Within ωB97X-D3(BJ), the product complex of the gas-phase abstraction TaI5 + GeH3 → TaI4 + GeH3I (doublet) is found to have a Ta–I separation for the bond that undergoes scission in the reaction of 2.91 Å, a Mayer bond order of the reaction's scissile Ta–I bond of 0.48, a Ge–I distance (bond formed in the reaction) of 2.52 Å and a Mayer bond order for the germanium–iodine bond established in the course of the reaction of 0.92. the gas-phase ligand-exchange TS for TaI5 + BCl3 → TaClI4 + BCl2I (step 1 of 2 on the singlet surface) was studied in ωB97X-D3(BJ), where its Ta–I separation for the bond that undergoes scission in the reaction equals 2.74 Å, its Mayer bond order of the reaction's scissile Ta–I bond equals 0.95, its B–Cl separation for the bond that undergoes scission in the reaction equals 1.83 Å, its Mayer bond order of the reaction's scissile B–Cl bond equals 1.01, its Ta–Cl distance (bond formed in the reaction) equals 2.75 Å and its Mayer bond order for the tantalum–chlorine bond established in the course of the reaction equals 0.37.